| crystal | case | method | remark | shortest bond length Si-Ni [Å] | longest bond length Si-Ni [Å] | bond length Si-Si [Å] | bond length Si-Ti (to the adsorbate) [Å] | bond length Si-I (to the adsorbate) [Å] |
|---|---|---|---|---|---|---|---|---|
| bare Pnma-NiSi(010) (shortest cell edge along b) | surface Si atom (bonded to 4 Ni and Si, and to Ti and I of the adsorbate; level with the adsorbate-free surface's top heavy atom) beside intact adsorbed TiI4, θ = 0.89 nm⁻² | r2SCAN+rVV10 | the thin slab distorts; the surface is metastable, as it has a lower form; partly dissociated, with a bond stretched by over 18%; at best metastable, as a reacted form is lower | 2.26 | 2.44 | 2.44 | 2.65 | 2.75 |